Calculations on the Al + Sn system (two neutral atoms in free space) (lowest state identified, negative values mean the tin end is negative) with scalar-relativistic r²SCAN (remark: the basis may hold a barely bound electron too tightly) yield a μ(R = 0.4 Å) of -0.57 D.
Calculations on gaseous NbF4(OEt) with PBE0-D3(BJ) yield a permanent dipole moment of 4.67 D, an E(HOMO) of -9.89 eV, a calculated E_gap (HOMO-LUMO) of 7.47 eV, a ZPE of 208.4 kJ mol⁻¹, a standard entropy S° at 298 K of 441 J/(mol K) and a harmonic wavenumber of the strongest infrared band of 1164 cm-1.
With ωB97M-V without VV10//ωB97X-D3(BJ), we obtain for gaseous Ag(PH3) (name: (phosphine)silver) a total dipole moment of 3.88 D.
Calculations on gaseous Ru(OAc)3 with PBE0-D3(BJ) yield a permanent dipole moment of 0.13 D, an E(HOMO) of -6.73 eV, a calculated E_gap (HOMO-LUMO) of 4.00 eV, a ZPE of 411.0 kJ mol⁻¹, a standard entropy S° at 298 K of 522 J/(mol K) and a harmonic wavenumber of the strongest infrared band of 1540 cm-1.
With PBE0-D3(BJ), we obtain for gaseous SnMe(NH2)3 a permanent dipole moment of 1.38 D, an E(HOMO) of -6.76 eV, a calculated E_gap (HOMO-LUMO) of 6.08 eV, a ZPE of 293.9 kJ mol⁻¹, a standard entropy S° at 298 K of 407 J/(mol K) and a harmonic wavenumber of the strongest infrared band of 510 cm-1.
Calculations on the H + Lu system (two neutral atoms in free space) (lowest state identified, negative values mean the lutetium end is negative) with scalar-relativistic r²SCAN yield a μ(R = 0.7 Å) of 0.51 D, a μ(R = 0.8 Å) of 0.72 D, a μ(R = 0.9 Å) of 0.81 D, a μ(R = 1 Å) of 0.79 D, a μ(R = 1.1 Å) of 0.74 D and a μ(R = 1.2 Å) of 0.71 D.
Calculations on gaseous RhH2(C2H4)2(acac) (acac: acetylacetonate) with ωB97X-D3(BJ) yield a permanent dipole moment of 0.59 D.
Calculations on the Br + Xe system (two neutral atoms in free space) (lowest state identified, negative values mean the xenon end is negative) with scalar-relativistic r²SCAN yield a μ(R = 1.3 Å) of 0.41 D, a μ(R = 1.4 Å) of 0.55 D, a μ(R = 1.5 Å) of 0.77 D, a μ(R = 1.6 Å) of 1.00 D, a μ(R = 1.8 Å) of -0.03 D and a μ(R = 2 Å) of 0.77 D.
Calculations on gaseous MgClI (name: chloroiodomagnesium) with ωB97M-V without VV10//ωB97X-D3(BJ) yield a total dipole moment of 0.49 D.
Calculations on gaseous Ir(hfac)3 (hfac: hexafluoroacetylacetonato) with PBE0-D3(BJ) yield a permanent dipole moment of 0.01 D, an E(HOMO) of -7.70 eV, a calculated E_gap (HOMO-LUMO) of 4.42 eV, a ZPE of 541.2 kJ mol⁻¹, a standard entropy S° at 298 K of 915 J/(mol K) and a harmonic wavenumber of the strongest infrared band of 1246 cm-1.
Calculations on the H + Mg system (two neutral atoms in free space) (lowest state identified, negative values mean the magnesium end is negative) with scalar-relativistic r²SCAN yield a μ(R = 0.6 Å) of -0.48 D, a μ(R = 0.7 Å) of -0.46 D, a μ(R = 0.8 Å) of -0.40 D, a μ(R = 0.9 Å) of -0.31 D, a μ(R = 1 Å) of -0.19 D and a μ(R = 1.1 Å) of -0.04 D.
With scalar-relativistic r²SCAN, we obtain for the F + K system (two neutral atoms in free space) (lowest state identified, negative values mean the potassium end is negative) a μ(R = 0.4 Å) of -1.03 D, a μ(R = 0.45 Å) of 0.70 D, a μ(R = 0.5 Å) of 0.70 D, a μ(R = 0.6 Å) of 0.72 D, a μ(R = 0.7 Å) of -0.30 D and a μ(R = 0.8 Å) of -0.52 D.
Calculations on the Si + Cs system (two neutral atoms in free space) (lowest state identified, negative values mean the cesium end is negative) with scalar-relativistic r²SCAN yield a μ(R = 1.2 Å) of 3.59 D, a μ(R = 1.3 Å) of 3.77 D, a μ(R = 1.4 Å) of 4.12 D, a μ(R = 1.5 Å) of 4.52 D, a μ(R = 1.6 Å) of 4.91 D and a μ(R = 1.8 Å) of 5.54 D.
Calculations on gaseous Al(CH3CH(CH3)O)(N(CH3)2)(CH3) with ωB97X-D3(BJ) yield a permanent dipole moment of 0.89 D.
With scalar-relativistic r²SCAN, we obtain for the Cu + Os system (two neutral atoms in free space) (lowest state identified, negative values mean the osmium end is negative) a μ(R = 0.8 Å) of 0.91 D, a μ(R = 0.9 Å) of 0.93 D, a μ(R = 1 Å) of 0.86 D, a μ(R = 1.1 Å) of 0.73 D, a μ(R = 1.2 Å) of 1.95 D and a μ(R = 1.3 Å) of 1.49 D.
Calculations on gaseous Rh(NH2NH)Cl2 with ωB97X-D3(BJ) yield a permanent dipole moment of 7.09 D.